DFT results

La3Au3Sb4 (I-43d) by r2SCAN+rVV10 -> magnetization M 0.00 μ_B/atom
Cd2 S4 Sn1 (I-42m) by HSE06+D3 -> magnetization M 0.00 μ_B/atom
C10 Cu1 Hf4 Ta8 (P2/m) by r2SCAN -> magnetization M 0.00 μ_B/atom
BaLa2Ru2Ge2O (P4/nmm) by r2SCAN -> magnetization M 0.00 μ_B/atom
Cd1 Rh2 S4 (Fd-3m) by r2SCAN -> magnetization M 0.00 μ_B/atom
Ca2 Hf1 O6 Ti1 (R-3) by r2SCAN -> magnetization M 0.00 μ_B/atom
Ba1 La1 Os2 S1 Sn1 Zr3 (P4/nmm) by r2SCAN (remark: the magnetic order is undecided) -> magnetization M 0.10 μ_B/atom
MgScGaO4 (P2/m) by r2SCAN -> magnetization M 0.00 μ_B/atom
MnIn2O4 (Imma) by r2SCAN+U -> magnetization M 0.00 μ_B/atom
Na6Nb5SbF36 (P1) by optB86b-vdW -> magnetization M 0.00 μ_B/atom
Mo1 O40 Pb8 Ti15 (Pm) by r2SCANh -> magnetization M 0.00 μ_B/atom
CaTbScO4 (Pnma) by r2SCAN (remark: 4f moments left out) -> magnetization M 0.00 μ_B/atom
Cs2Sc3MgIr8Al2Ge2 (I4/mmm) by r2SCAN+rVV10 -> magnetization M 0.00 μ_B/atom
La2NF (I41/amd) by r2SCAN -> magnetization M 0.00 μ_B/atom
F10 Tl1 Y3 (Fm-3m) by r2SCAN -> magnetization M 0.00 μ_B/atom
B2 Ba2 C3 Ca3 N4 (Fmmm) by r2SCAN -> magnetization M 0.00 μ_B/atom
Li1 Pd1 Zr1 (P4/nmm) by r2SCAN -> magnetization M 0.00 μ_B/atom
Cu1 Mg4 O5 (Pnnm) by r2SCAN -> magnetization M 0.00 μ_B/atom
Al4 Ge1 Se3 (P-3m1) by r2SCAN -> magnetization M 0.00 μ_B/atom
Ca3 Li3 Mg16 Nd3 Zn4 (R3m) by r2SCAN (remark: 4f moments left out) -> magnetization M 0.01 μ_B/atom
Hf1 Hg1 Ta2 (P4/nmm) by r2SCAN -> magnetization M 0.00 μ_B/atom
Ba1 Se1 Sn2 Y2 (Pmmn) by r2SCAN+rVV10 -> magnetization M 0.00 μ_B/atom
Bi1 O48 Sr18 V11 (Cm) by r2SCAN -> magnetization M 0.00 μ_B/atom
terbium(III) selenide (Tb2Se3) (Fddd) by r2SCAN (remark: 4f moments left out) -> magnetization M 0.00 μ_B/atom